DFT results

1. ZrNiSi (P-62m), on the lattice of ZrRuSi: LDA density of states within about 0.2 eV of the Fermi level 0.491 states/eV per atom
2. Ni₇Ti (P6̄m2, hexagonal): mBEEF (remark: doubtful) density of states within about 0.2 eV of the Fermi level 0.932 states/eV per atom
3. dimolybdenum trisulfide (P2₁/m, monoclinic), +1% uniaxial deformation along [010]: GFN1-xTB (tight binding) (remark: doubtful: it relaxed to a cell whose proportions differ from the given one's by over 8%) density of states within about 0.2 eV of the Fermi level 0.266 states/eV per atom, energy relative to the unstrained cell 0.452 meV/atom, uniaxial stress, positive in tension 1.043 GPa
4. CrSi2-type tantalum digermanide: optB86b-vdW density of states within about 0.2 eV of the Fermi level 0.373 states/eV per atom
5. Ca4Zn2Al (R-3m): HSE06 density of states within about 0.2 eV of the Fermi level 0.569 states/eV per atom
6. Ni₄PdPtFe₂ (P4/mmm, tetragonal): HSE06 density of states within about 0.2 eV of the Fermi level 0.259 states/eV per atom, spin polarisation near the Fermi level -49.52 %, largest spin moment on one atom 3.615 μB
7. Ir₅TaV₄ (P4/mmm, tetragonal), lattice fixed to that of V₄CrIr₅: PBEsol density of states within about 0.2 eV of the Fermi level 0.984 states/eV per atom
8. TiCr3C2N2 (C2/m), on the lattice of HfCr3C2N2: HSE06 density of states within about 0.2 eV of the Fermi level 0.157 states/eV per atom
9. In₂Ni₃AgZr₂ (P4̄m2, tetragonal), +1.5% uniaxial deformation along [001]: PBEsol density of states within about 0.2 eV of the Fermi level 0.667 states/eV per atom, energy relative to the unstrained cell 0.598 meV/atom, uniaxial stress, positive in tension 0.915 GPa
10. BiNi₄Ag₄ (I4/mmm, tetragonal), lattice fixed to that of Ag₄Cd₄Bi: PBEsol density of states within about 0.2 eV of the Fermi level 1.184 states/eV per atom, spin polarisation near the Fermi level -63.01 %, largest spin moment on one atom 0.649 μB
11. KB6 (Pm-3m): PBEsol density of states within about 0.2 eV of the Fermi level 0.244 states/eV per atom, shear modulus (Hill average) 103.9 GPa, Young's modulus (Hill average) 248.9 GPa, elastic constant C11 344.3 GPa, elastic constant C12 33.53 GPa, elastic constant C44 78.97 GPa
12. SbS3 (Cmcm): HSE06+D3(BJ) density of states within about 0.2 eV of the Fermi level 0.413 states/eV per atom
13. Ag₃AsSe₄ (P4̄3m, cubic): SG4 (remark: doubtful) density of states within about 0.2 eV of the Fermi level 0.464 states/eV per atom
14. PbCd₃S₃Se (P4/mmm, tetragonal): TM density of states within about 0.2 eV of the Fermi level 0.130 states/eV per atom
15. AlLu₄Mg₃ (P4/mmm, tetragonal): AM05 density of states within about 0.2 eV of the Fermi level 0.823 states/eV per atom
16. LaY4 (R-3m): PBEsol density of states within about 0.2 eV of the Fermi level 1.433 states/eV per atom, shear modulus (Hill average) 24.19 GPa, Young's modulus (Hill average) 60.20 GPa, elastic constant C11 77.96 GPa, elastic constant C12 22.12 GPa, elastic constant C13 18.02 GPa
17. CuPt₄Ba₂Ge₃ (P4̄m2, tetragonal), lattice fixed to that of Ba₂Au₄CuGe₃: WC density of states within about 0.2 eV of the Fermi level 0.570 states/eV per atom
18. AgY₂Mg (Amm2, orthorhombic): WC density of states within about 0.2 eV of the Fermi level 1.334 states/eV per atom, mean Fermi velocity 2.262 10⁵ m/s
19. rock-salt YSe (Fm-3m), -0.8% uniaxial strain along [001]: SOGGA density of states within about 0.2 eV of the Fermi level 0.477 states/eV per atom, mean Fermi velocity 8.663 10⁵ m/s, energy relative to the unstrained cell 0.997 meV/atom, uniaxial stress, positive in tension -1.784 GPa
20. C15 Ni₂Hf: LDA density of states within about 0.2 eV of the Fermi level 0.671 states/eV per atom
21. Heusler Co₂MnSi, +0.8% (001) biaxial strain: PBEsol density of states within about 0.2 eV of the Fermi level 0.306 states/eV per atom, mean Fermi velocity 5.099 10⁵ m/s, spin polarisation near the Fermi level 97.50 %, largest spin moment on one atom 2.940 μB, energy relative to the unstrained cell 1.232 meV/atom, mean in-plane stress, positive in tension 2.460 GPa; vs experiment: unstrained Co2MnSi (Heusler, Fm-3m): ordered moment 3.57 μB (for Mn)
22. AuCaBa₂ (Pmmn, orthorhombic): r2SCAN density of states within about 0.2 eV of the Fermi level 1.159 states/eV per atom
23. Hf3SSeTe4 (P3m1), +1.6% biaxial strain in the (0001) plane: r2SCAN density of states within about 0.2 eV of the Fermi level 0.125 states/eV per atom
24. FeWV₆ (Amm2, orthorhombic), (001) plane strained biaxially by +1%, remaining dimensions unchanged: r2SCAN+rVV10 density of states within about 0.2 eV of the Fermi level 1.062 states/eV per atom, energy relative to the unstrained cell 3.770 meV/atom, mean in-plane stress, positive in tension 4.575 GPa